First-principles data

Q: What does r²SCAN+U+rVV10 give for CrAsO4 [P21/c]?
A: The net spin moment is 0.0 μB/atom.

Q: What does r²SCAN+U give for Ag2NiCl4 [Cmmm]?
A: The net spin moment is 0.0 μB/atom.

Task: estimate the r²SCAN+rVV10 result for TlCu(CO₃)(OH) [P6₃/m, hexagonal] (remark: the magnetic order is undecided).
Answer: net spin moment 0.1 μB/atom

Task: estimate the DFT-r2SCAN result for In₃Li₂MnNi₄ [R3m, rhombohedral].
Answer: net spin moment 0.5 μB/atom

Task: estimate the DFT-PBE result for CrGaS₃ [C2/m, monoclinic].
Answer: net spin moment 0.0 μB/atom

Q: What does DFT-r2SCAN give for AgBiCl6 [R-3]?
A: The net spin moment is 0.0 μB/atom.

Task: estimate the DFT-r2SCAN result for Be₅Ti [P6/mmm, hexagonal].
Answer: net spin moment 0.0 μB/atom

Q: What does r²SCAN+rVV10 give for BCNiSc [P4/nmm, tetragonal]?
A: The net spin moment is 0.0 μB/atom.

Task: estimate the DFT-PBE result for thorium tetraboride [P4/mbm, tetragonal].
Answer: net spin moment 0.0 μB/atom

Task: estimate the HSEsol result for CdCu₂Te₄Zr [P-42m, tetragonal].
Answer: net spin moment 0.0 μB/atom

Q: What does r²SCAN+U give for divanadium pentoxide [I4₁, tetragonal]?
A: The net spin moment is 0.0 μB/atom.

Q: What does DFT-r2SCAN give for AlCa₃Cu₃Zn [Cmc2₁, orthorhombic]?
A: The net spin moment is 0.0 μB/atom.